Computed values

With r2SCAN-L, we obtain for Au replacing Ru (site 5 of 11) in Ru11Rh3 (P3m1) (doped with 3.03% gold) a density of electronic states g(E) within roughly 0.4 eV on either side of the Fermi level of 0.989 states/eV per atom.
Calculations on Sb replacing Ir in IrSn (P-3m1) (1 out of 18) with PBEsol yield a density of electronic states g(E) within roughly 0.4 eV on either side of the Fermi level of 0.460 states/eV per atom.
Calculations on a neutral missing Ga atom in AgGa2Al5 (C2/m) (32-atom host supercell) with LDA yield a density of electronic states g(E) within roughly 0.4 eV on either side of the Fermi level of 0.370 states/eV per atom.
Calculations on NiNbO4 (C2/m) with PBEsol yield a density of electronic states g(E) within roughly 0.4 eV on either side of the Fermi level of 0.393 states/eV per atom.
With HISS, we obtain for Cu replacing Ga in Ba5Ga2Al3Sn (P-6m2) (1 out of 6) a density of electronic states g(E) within roughly 0.4 eV on either side of the Fermi level of 0.280 states/eV per atom.
With HSE06, we obtain for Au substituting for Pt in Y4PtIn3 (P4/mmm) (1 in 4) a density of electronic states g(E) within roughly 0.4 eV on either side of the Fermi level of 0.445 states/eV per atom.
With PBEsol, we obtain for Cr replacing Mn (next to 4 Co and 4 Mn) in inverse Heusler Mn2CoGa (1 out of 16) (remark: doubtful) a density of electronic states g(E) within roughly 0.4 eV on either side of the Fermi level of 0.575 states/eV per atom, a degree of spin polarisation around EF of 59.86 %, a net μ_spin per cell of 15.27 μB and a maximum atom-resolved spin moment of 2.616 μB.
Calculations on ZrRuCoGa (F-43m) with HSE06 yield a density of electronic states g(E) within roughly 0.4 eV on either side of the Fermi level of 0.065 states/eV per atom.
Calculations on Zr3AlC2 MAX phase (P63/mmc) with r2SCAN+SOC yield a density of electronic states g(E) within roughly 0.4 eV on either side of the Fermi level of 0.276 states/eV per atom.
With BEEF-vdW, we obtain for Zr replacing Nb in NbVMo6 (P4/mmm) (1 out of 4) a density of electronic states g(E) within roughly 0.4 eV on either side of the Fermi level of 0.598 states/eV per atom.
With r²SCAN, we obtain for neutral Cu on the Mg site (12-fold site) in Mg2ScCu (P4mm) (32-atom host supercell) a density of electronic states g(E) within roughly 0.4 eV on either side of the Fermi level of 0.542 states/eV per atom.
With r2SCAN+rVV10, we obtain for Fe replacing Co (next to 9 Co and 3 Ni) in Co3Ni2Cu3 (R3m) (doped with 8.33% iron) a density of electronic states g(E) within roughly 0.4 eV on either side of the Fermi level of 0.779 states/eV per atom, a degree of spin polarisation around EF of -58.88 %, a net μ_spin per cell of 26.95 μB and a maximum atom-resolved spin moment of 2.988 μB.
Calculations on Lu replacing La in La2Au2Ga (P4/mbm) (1 out of 12) with r²SCAN yield a density of electronic states g(E) within roughly 0.4 eV on either side of the Fermi level of 0.657 states/eV per atom.
With TM, we obtain for Rh5Co7 (P3m1) a density of electronic states g(E) within roughly 0.4 eV on either side of the Fermi level of 1.101 states/eV per atom, a degree of spin polarisation around EF of -20.32 % and a maximum atom-resolved spin moment of 1.944 μB.
With v2-sregTM, we obtain for Co5Ga (C2/m) a density of electronic states g(E) within roughly 0.4 eV on either side of the Fermi level of 0.926 states/eV per atom, a degree of spin polarisation around EF of -63.19 % and a maximum atom-resolved spin moment of 1.678 μB.
With optB88-vdW, we obtain for Mo3Se3I (R-3) a density of electronic states g(E) within roughly 0.4 eV on either side of the Fermi level of 0.503 states/eV per atom.
With r²SCAN, we obtain for a neutral Sn vacancy in Zr4SnPN2 (P-6m2) (32-atom cell) a density of electronic states g(E) within roughly 0.4 eV on either side of the Fermi level of 0.385 states/eV per atom.
Calculations on a neutral O vacancy (next to 2 Ti) in Sr3NbTi2O9 (P-3m1) (30-atom cell) with r²SCAN yield a density of electronic states g(E) within roughly 0.4 eV on either side of the Fermi level of 0.292 states/eV per atom.
Calculations on MoWSi6C8 (Amm2) with GAM (remark: doubtful: the cells may be in different spin or electronic states, so their differences needn't come from the stated change) yield a density of electronic states g(E) within roughly 0.4 eV on either side of the Fermi level of 0.510 states/eV per atom and an alloy formation enthalpy from the Fmm2 parent compounds MoSi3C4 and WSi3C4 of 19.62 meV/atom.
Calculations on a neutral Sc-on-In antisite (4-fold site) in ScIn2S4 (Imma) (28-atom cell) with r²SCAN yield a density of electronic states g(E) within roughly 0.4 eV on either side of the Fermi level of 0.389 states/eV per atom.
With rev-vdW-DF2, we obtain for Sc2FeAu (P4/mmm) a density of electronic states g(E) within roughly 0.4 eV on either side of the Fermi level of 0.625 states/eV per atom.
Calculations on P substituting for C in Hf4ZrC4 (I4/m) (1 in 16) with MS-PBEl yield a density of electronic states g(E) within roughly 0.4 eV on either side of the Fermi level of 0.285 states/eV per atom.
With r²SCAN, we obtain for Li3PdGa2Al3 (P-62m) a density of electronic states g(E) within roughly 0.4 eV on either side of the Fermi level of 0.280 states/eV per atom.
With vdW-DF-cx, we obtain for Bi replacing Sb in Au7AgIn2Sb2 (C2/m) (1 out of 4) a density of electronic states g(E) within roughly 0.4 eV on either side of the Fermi level of 0.412 states/eV per atom.
Calculations on PdSn6Bi2 (P31m) with optB88-vdW yield a density of electronic states g(E) within roughly 0.4 eV on either side of the Fermi level of 0.443 states/eV per atom.
Calculations on a neutral O interstitial in TaMoCN (P-3m1) (32-atom host supercell) with WC yield a density of electronic states g(E) within roughly 0.4 eV on either side of the Fermi level of 0.350 states/eV per atom.
With HSE06, we obtain for Pt substituting for Pd (site 1 of 4) in Pd13Al9 (P-3m1) (1 in 26) a density of electronic states g(E) within roughly 0.4 eV on either side of the Fermi level of 0.235 states/eV per atom.
With r²SCAN, we obtain for ZrNbW4 (F-43m) a density of electronic states g(E) within roughly 0.4 eV on either side of the Fermi level of 0.527 states/eV per atom.
Calculations on Sn3Te4 (R-3m) with vdW-DF2 yield a density of electronic states g(E) within roughly 0.4 eV on either side of the Fermi level of 0.698 states/eV per atom.
Calculations on a neutral missing Sc atom (site 2 of 3) in Sc5BiSe4 (Immm) (30-atom host supercell) with LDA yield a density of electronic states g(E) within roughly 0.4 eV on either side of the Fermi level of 0.533 states/eV per atom.
With MS-B86bl, we obtain for Ca replacing Y in Y2IrAl3 (P63/mmc) (1 out of 12) a density of electronic states g(E) within roughly 0.4 eV on either side of the Fermi level of 0.467 states/eV per atom.
With r2SCAN+SOC, we obtain for ScHf5N6 (C2/m) a density of electronic states g(E) within roughly 0.4 eV on either side of the Fermi level of 0.287 states/eV per atom.